Simulation summary

α-Al2O3 (R-3c), C on Al's site next to Zr on Al's site, charge +1, spin 1/2, about C3 symmetry, nucleus: O with 1 C at 1.39 Å and 3 Al at 1.96 to 2.21 Å, 1.39 Å from the atom with the most spin, mean of 3 alike by r2SCAN on HSE06 geometries (remark: this charge is never the stable one; in a test radical the isotropic part was over 25% off the all-electron value) -> isotropic ¹⁷O hyperfine coupling a -42.8 MHz, axial ¹⁷O hyperfine coupling b (A∥ = a + 2b) -12.7 MHz
monoclinic HfO2, Lu-Nb pair (Lu_Hf–Nb_Hf), charge +1, spin 1/2, about C1 symmetry, nucleus: O with 3 Hf at 2.03 to 2.16 Å, 2.74 Å from the atom with the most spin by r2SCAN on HSE06 geometries (remark: in a test radical the isotropic part was over 25% off the all-electron value) -> isotropic ¹⁷O hyperfine coupling a -13.9 MHz, axial ¹⁷O hyperfine coupling b (A∥ = a + 2b) -13.6 MHz
monoclinic O2Zr (P2_1/c), N-Ta pair (N_O–Ta_Zr), charge -1, spin 1/2, on the O site with 4 Zr at a mean 2.21 Å, about C1 symmetry, nucleus: O with 1 Ta at 2.13 Å and 3 Zr at 2.19 to 2.28 Å, 2.13 Å from the atom with the most spin by DD-PBE0 on HSE06 geometries -> isotropic ¹⁷O hyperfine coupling a 1.41 MHz, axial ¹⁷O hyperfine coupling b (A∥ = a + 2b) -4.71 MHz, quadrupole coupling eQVzz/h of ¹⁷O -1.05 MHz, net spin on the atom (in its Voronoi cell) 0.051 electrons